DFT results

According to r2SCAN shifted to the HSE06 gap, LaZn3P3 (space group Pnma, #62) has a calculated absorption threshold measured from the band-gap energy of 0.50 eV, a direct optical absorption onset E_onset at 10 μm⁻¹ of 1.91 eV, an α_dir(589 nm) of 11 per μm and a theoretical maximum power conversion efficiency of a 0.5 μm thick solar cell from direct absorption of 12.6 %.

According to r2SCAN shifted to the HSE06 gap, Sc2SnS4 (space group Cmcm, #63) has a calculated absorption threshold measured from the band-gap energy of 0.69 eV, a direct optical absorption onset E_onset at 10 μm⁻¹ of 2.88 eV, an α_dir(589 nm) of 4.2 per μm and a theoretical maximum power conversion efficiency of a 0.5 μm thick solar cell from direct absorption of 13.9 %.

According to r2SCAN+rVV10 shifted to the HSE06 gap, RbHgPuS3 (space group Cmcm, #63) has a calculated absorption threshold measured from the band-gap energy of 0.15 eV, a direct optical absorption onset E_onset at 10 μm⁻¹ of 2.49 eV, an α_dir(589 nm) of 1.0 per μm and a theoretical maximum power conversion efficiency of a 0.5 μm thick solar cell from direct absorption of 19.9 %.

According to r2SCAN+rVV10 shifted to the HSE06 gap, CsVOBr4 (space group C2, #5) has a calculated absorption threshold measured from the band-gap energy of 0.03 eV, a direct optical absorption onset E_onset at 10 μm⁻¹ of 2.37 eV, an α_dir(589 nm) of 2.2 per μm and a theoretical maximum power conversion efficiency of a 0.5 μm thick solar cell from direct absorption of 23.5 %.